crystal	space group	method	enthalpy of formation [eV/atom]
MgCd2S2Se	P3m1	GGA-PBEsol	-0.84